Calculated properties

Q: What does rev-vdW-DF2 give for AlH(CH3)Cl adsorbed on Al-terminated Al3Ti(110) (remark: some starts fell apart, so it may be short-lived)?
A: The internal Al-Cl bond length of the adsorbate is 2.39 Å and the internal Al-H bond length of the adsorbate is 1.83 Å.

Task: estimate the rev-vdW-DF2 result for adsorbed Al(C₂H₅)Cl on Al/Ni-terminated NiAl(110).
Answer: internal Al-Cl bond length of the adsorbate 2.28 Å